N vacancy in C6H5Cu2N5 (P21/c) (site 4e at 0.36 0.67 0.88) was studied in r²SCAN+rVV10 with HSE06 band edges (remark: further charges may be stable), where its zero phonon line (hole capture at charge -1) equals 2.17 eV, its relaxation energy (hole capture at charge -1) equals 0.44 eV, its mean phonon energy (hole capture at charge -1) equals 113 meV, its classical barrier to nonradiative capture (hole capture at charge -1) equals 1.68 eV, its emission peak if radiative (hole capture at charge -1) equals 1.73 eV and its emission width at 300 K (hole capture at charge -1) equals 0.53 eV. Within r²SCAN with HSE06 band edges, Co at the Zr position in Mg6ZrO8 (Fm-3m, No. 225) (remark: The perfect crystal gains by a distortion that a defect or a carrier set off in another calculation, so it is probably unstable at 0 K, and these numbers are for the undistorted form; Its formation energy is below zero at every Fermi level, so either the crystal takes up this defect in bulk, or a competing phase that would limit it isn't listed) is found to have a unpaired electrons (charge +1) of 2, a unpaired electrons (charge 0) of 1, a unpaired electrons (charge -1) of 0.00 and a unpaired electrons (charge -2) of 3. C at the P position in 3C-GaP was studied in hybrid DFT (HSE06), where its transition level above valence band (0/-1) equals 0.06 eV and its transition level below conduction band (0/-1) equals 2.21 eV. In experiments on GaP (F-43m), the defect level above the valence band is 0.054 eV (for C, acceptor). In experiments on GaP (zincblende, F-43m), the defect level above the valence band is 0.0543 eV (for C, acceptor, P site). SbTeSe (C2/m, No. 12) was studied in r²SCAN+rVV10, where its exfoliation energy equals 25.4 meV/Å², its exfoliation energy equals 133 meV/atom and its exfoliation energy from a better stacking equals 29.8 meV/Å². B at the Ge position adjacent to As at the Si position in zinc-blende Si0.5Ge0.5 (F-43m, No. 216) (ordered alloy phase) was studied in hybrid DFT (HSE06), where its binding energy (positive if they attract) (As_Si(+1) + B_Ge(-1) → As_Si–B_Ge(0)) equals 0.27 eV. A (20-25) slab of Ca2Pt3O8 (R-3m, No. 166) (outermost layer Ca, subsurface O, from the bulk band edges) was studied in hybrid DFT (HSE06), where its electron affinity equals 2.64 eV. The (001) surface of Sr3Ga3Al (C2/m) (ending in Sr over Al) was studied in DFT (r2SCAN), where its work function equals 2.52 eV. Within DFT (r2SCAN), the (10-11) surface of AlAsO4 (P3121) (ending in half a plane of Al over AlO) is found to have a mean surface energy of 1.08 J/m², a filled surface states above valence top of 1.48 eV, an empty surface states below conduction bottom of 0.17 eV and a mean tensile surface stress averaged over directions of 0.7 N/m. A (110) slab of rock-salt HgSe (outermost layer HgSe, subsurface HgSe) was studied in DFT (r2SCAN), where its outer atoms move out from slab middle (Hg) equals -0.20 Å and its outer atoms move out from slab middle (Se) equals 0.00 Å. A Se vacancy in SbAsSe3 (Pnma, No. 62) (Wyckoff 4c, x = 0.5, y = 0.25, z = 0.12) was studied in r²SCAN+rVV10 with HSE06 band edges, where its zero phonon line (electron capture at charge -1) equals 0.70 eV, its relaxation energy (electron capture at charge -1) equals 0.88 eV, its mean phonon energy (electron capture at charge -1) equals 6 meV, its lower bound on the Huang Rhys factor (electron capture at charge -1) equals 135.4 and its classical barrier to nonradiative capture (electron capture at charge -1) equals 0.01 eV. A dilute Sb solute in kotulskite (PdTe) (P63/mmc) was studied in DFT (r2SCAN) (remark: it replaces Te; with a chemical potential of -0.25 eV for the replaced atom), where its heat of solution from its element equals -0.44 eV. A (10-10) slab of Mg3RuPd2Sn3 (P-62m, No. 189) (outermost layer Mg, subsurface Pd) was studied in DFT (r2SCAN), where its tensile surface stress averaged over directions equals 1.7 N/m. Ge at the As position in As2Se3 (P-1, No. 2) (2i, frac. coords. 0.06 0.13 0.16, growth conditions minimizing the defect's E_form) was studied in r²SCAN+rVV10 with HSE06 band edges (remark: further charges may be stable), where its formation energy with Fermi level in mid gap equals 0.58 eV. Al at the Hf position in MgHf2O5 (Cmcm, No. 63) was studied in r²SCAN with HSE06 band edges (remark: further charges may be stable), where its emission width at 300 K (electron capture at charge 0) equals 0.87 eV. Within r²SCAN with HSE06 band edges, As on O's site in α-quartz SiO2 (P3221) (remark: further charges may be stable) is found to have a transition level above valence band (0/-1) of 5.16 eV and a transition level below conduction band (0/-1) of 2.62 eV. Within r²SCAN with HSE06 band edges, interstitial Pb in PbTeO3 (P41) (in the growth that favours it most) (remark: further charges may be stable) is found to have a formation energy with Fermi level in mid gap of 2.13 eV.